First-principles data

When electrons in chalcopyrite ZnGeAs₂ in I4̄2d, tetragonal is calculated with HSE06 + spin-orbit coupling, the (S²σ/τ)_max at T = 300 K subject to abs(S) ≥ 100 μV/K is 7.3 ×10¹⁰ W/(m K² s) and the (S²σ/τ)_max at T = 600 K subject to abs(S) ≥ 100 μV/K is 39 ×10¹⁰ W/(m K² s).
We ran r2SCAN+U on SmCu3Fe4O12 in Im-3 (remark: without LO-TO splitting) and found that its ω_max(Γ) is 602 cm⁻¹.
When electrons in trigonal YOF is calculated with HSE06 + spin-orbit coupling, the S at carrier concentration 1e+18 cm⁻³ and T = 900 K is -754 μV/K, the S at carrier concentration 1e+19 cm⁻³ and T = 900 K is -555 μV/K, the S at carrier concentration 1e+20 cm⁻³ and T = 900 K is -357 μV/K and the S at carrier concentration 1e+21 cm⁻³ and T = 900 K is -160 μV/K.
When holes in Sr₇H₁₂Cl₂ in P6̄, hexagonal is calculated with HSE06 + spin-orbit coupling, the maximum PF/τ at 300 K is 12 ×10¹⁰ W/(m K² s), the maximum PF/τ at 600 K is 21 ×10¹⁰ W/(m K² s) and the maximum PF/τ at 900 K is 28 ×10¹⁰ W/(m K² s).
When K₂YbMgBi₂ in P4̄m2, tetragonal (T = 300 K) is calculated with r2SCAN+rVV10, the cutoff frequency for 50% of the phonon heat transport in 100 nm grains is 31 cm⁻¹ and the cutoff frequency for 90% of the phonon heat transport in 100 nm grains is 83 cm⁻¹.
We ran DFT-r2SCAN on Ba6ZrO8 in Fm-3m and found that its position of the strongest Raman peak is 361 cm⁻¹, its Raman peak area percent (strongest line) is 48, its scattering efficiency of the strongest Raman line is 32 ×10⁻⁹ per cm per sr, its Raman efficiency (total) is 67 ×10⁻⁹ per cm per sr and its average electronic contribution to the dielectric constant is 3.67.
When holes in BiIrS in P213 is calculated with r2SCAN + spin-orbit coupling (remark: The undoped crystal's own electrons and holes change the coefficient by 10 μV/K or more up to 10¹⁹ per cm³ at 900 K, and the second set's often at heavier doping and lower temperature too. Those values hang on the gap, and on giving electrons and holes the same relaxation time. r2SCAN usually makes a gap too narrow. HSE06 gives these bands a gap of 1.20 eV), the S at carrier concentration 1e+18 cm⁻³ and T = 600 K is 627 μV/K, the S at carrier concentration 1e+19 cm⁻³ and T = 600 K is 437 μV/K, the S at carrier concentration 1e+20 cm⁻³ and T = 600 K is 245 μV/K and the S at carrier concentration 1e+21 cm⁻³ and T = 600 K is 85 μV/K.
When RhSbS in Pca2₁, orthorhombic is calculated with DFT-r2SCAN, the S a-axis RMS displacement at 298 K is 0.066 Å, the S rms displacement from equilibrium along b, ⟨u_b²⟩^(1/2), at 298 K is 0.065 Å and the 298 K rms displacement ⟨u_c²⟩^(1/2) of sulfur atoms is 0.067 Å.
When LaAuO3 in P21/m is calculated with DFT-r2SCAN, the F_vib(50 K) is 57 meV atom⁻¹, the F_vib(100 K) is 54 meV atom⁻¹, the F_vib(200 K) is 42 meV atom⁻¹, the F_vib(298 K) is 21 meV atom⁻¹, the F_vib(600 K) is -79 meV atom⁻¹ and the F_vib(1000 K) is -269 meV atom⁻¹.
When MgAl₂Te₂Se₂ in C2, monoclinic is calculated with r2SCAN and r2SCAN+rVV10, the largest linear electro-optic coefficient is 2.62 pm/V, the maximum n³r is 35.6 pm/V and the largest electro-optic n³r normalised to the permittivity along the field is 4.46 pm/V.
We ran DFT-r2SCAN on Er₂OS₂ in P2₁/c, monoclinic (T = 300 K) and found that its phonon thermal conductivity (κph) is 3.8 W/(m K), its isotopically pure κph is 3.8 W/(m K), its κL at 100 nm grain size is 2.5 W/(m K), its lattice contribution to the thermal diffusivity is 1.9 mm²/s, its volumetric specific heat at constant volume is 1.97 MJ/(m³ K) and its heat-capacity-weighted phonon–phonon linewidth in per cent of frequency is 1.6.
We ran DFT-r2SCAN on CuZn(SO₄)₂ in P2₁/c, monoclinic and found that its F_vib(50 K) is 91 meV atom⁻¹, its F_vib(100 K) is 90 meV atom⁻¹, its F_vib(200 K) is 81 meV atom⁻¹, its F_vib(298 K) is 66 meV atom⁻¹, its F_vib(600 K) is -11 meV atom⁻¹ and its F_vib(1000 K) is -164 meV atom⁻¹.